crystal	space group	functional	result
TlAgTe	P213	r2SCAN+rVV10	crystal density 8.04 g cm⁻³; atomization energy per atom 2.85 eV/atom
MgTi6Al	P-6m2	DFT (r2SCAN)	crystal density 4.05 g cm⁻³; atomization energy per atom 4.24 eV/atom; electronic DOS g(E_F) 0.90 per eV per atom